Computed values

Task: estimate the r2SCAN+rVV10 result for the added Al atom (originally bonded to 5 F) carrying 2 NH3 on α-AlF3(01-12) with one added AlF3 unit (1.92 nm² cell) (remark: a state may be metastable).
Answer: Bader charge of the Al atom 2.60 e, total Bader charge of the ligands 0.09 e, outward displacement of the Al atom 0.51 Å, length of the Al atom's shortest bond to the surface 1.82 Å and number of the Al atom's remaining bonds to the surface 2

Task: estimate the r2SCAN+rVV10 result for a top Al atom (originally bonded to 3 F and 3 O) carrying 1 CH3 (the surface has 1 F fewer) on fluorinated α-Al2O3(0001), θ(F) = 10.2 nm⁻² (reconstructed surface, 1.37 nm² cell) (remark: a state may be metastable; the starting site has a lower form; the surface has many rebuilt forms, and lower ones may exist).
Answer: Bader charge of the Al atom 2.49 e, total Bader charge of the ligands -0.69 e, outward displacement of the Al atom 0.01 Å, length of the Al atom's shortest bond to the surface 1.82 Å and number of the Al atom's remaining bonds to the surface 4